DFT results

According to r2SCAN+rVV10, one CO molecule in amorphous SiO2 (at one cell's lowest site, centred 3.07 Å from the nearest atom of the undisturbed glass, closest contact C to O 3.04 Å, at rest) (remark: a learned potential made the glass) has a Bader charge of the molecule of 0.00 e, a bond length in the molecule of 1.136 Å, a largest displacement of an atom of the glass of 0.03 Å and a strain energy of the glass of 0.00 eV.